We ran r2SCAN+U on VMgP2O7 (space group P21/c, #14) and found that its incompressibility is 125 GPa. We ran r²SCAN on Ga2Au4AgLa (space group R-3m, #166) and found that its average Bader volume of La is 21.6 Å³, its average Bader volume of Ag is 15.9 Å³, its average Bader volume of Au is 23.3 Å³ and its average Bader volume of Ga is 15.0 Å³. When Rh2Al9 (space group P21/c) is calculated with r²SCAN, the elastic stiffness C11 is 222 GPa, the elastic stiffness C12 is 75.6 GPa, the elastic stiffness C13 is 50.8 GPa, the elastic stiffness C22 is 227 GPa, the elastic stiffness C23 is 63.2 GPa and the elastic stiffness C33 is 217 GPa. We ran r2SCAN+U on RuNiAcO6 (space group P312, #149) and found that its average Bader volume of Ni is 6.7 Å³, its average Bader volume of Ac is 22.2 Å³, its average Bader volume of Ru is 9.9 Å³ and its average Bader volume of O is 13.3 Å³. When SnAg2GeS4 (space group Ama2, #40) is calculated with r²SCAN, the V/N is 23 Å³/atom. We ran r2SCAN+rVV10 on NpRb12O7 (space group R-3, #148) and found that its V/N is 40 Å³/atom. When Zr6ON (space group R32, #155) is calculated with r²SCAN, the density of states at the Fermi level is 0.72 per eV per atom. When CuGdSi2 (space group Cmcm, #63) is calculated with r²SCAN, the 3p-projected electron count per Si site in the occupied bands is 3.0 and the silicon 3p band centre (filled states only, Fermi level at zero) is -4.15 eV. When Li4Na2CsB7O14 (space group P-1, #2) is calculated with r²SCAN, the enthalpy of formation is -2.5 eV/atom. We ran r2SCAN+rVV10 on C10H8N2O2 (space group Pc, #7) and found that its electron effective mass m* is 7.20 m_0. We ran r²SCAN on ZnAg8 (space group I4/mmm, #139) and found that its density of states at the Fermi level is 0.27 per eV per atom. When AgPd2Zr2 (space group P4/mbm, #127) is calculated with r²SCAN, the V/N is 19 Å³/atom.